Formula & System & Theory & Remark & Result \\
\hline
a free-standing (110) film of 6 cation layers cut from tetragonal (P42/nmc) ZrO2 & indexed on a 3.6 × 3.6 × 5.2 Å cell, with 1 NH3 taken up on each face per 26 Å² cell & r²SCAN on r²SCAN+rVV10 geometries & not checked against measurements; it may have no barrier to the lower form; only metastable & surface energy (mean of both faces, relative to the crystal and free NH3 at 0 K) 1.27 J/m²; energy relative to the bulk monoclinic (P21/c) phase and free NH3 at 0 K 428.2 meV per cation; energy change from the bare film (per NH3 taken up, negative if favorable) -1.004 eV \\
vacuum-separated HfO$_2$ (-101) slab containing 8 cation layers and constructed from the monoclinic structure (space group P21/c) & with 1 × (O replaced by NH) on each face per 35 Å² cell & HSE06 on r²SCAN+rVV10 geometries & not checked against measurements & surface energy (mean of both faces, relative to the crystal and free NH3 and H2O at 0 K) 1.88 J/m²; energy relative to the bulk monoclinic (P21/c) phase and free NH3 and H2O at 0 K 507.5 meV per cation; energy change from the bare film (per O replaced by NH, taking up NH3 and giving off H2O, negative if favorable) 0.883 eV \\
free-standing (001) slab of tetragonal (P42/nmc) Hf$_{0.5}$Zr$_{0.5}$O$_2$ with 6 cation layers & indexed on a 3.6 × 3.6 × 5.2 Å cell, Hf and Zr in alternate planes, with 2 HCl taken up on each face per 26 Å² cell & r²SCAN+rVV10 & not checked against measurements & surface energy (mean of both faces, relative to the crystal and free HCl at 0 K) -0.18 J/m²; energy relative to the bulk monoclinic (P21/c) phase and free HCl at 0 K 46.8 meV per cation; energy of the crystal that it was cut from relative to the bulk monoclinic (P21/c) phase 94.5 meV per cation; energy change from the bare film (per HCl taken up, negative if favorable) -1.505 eV \\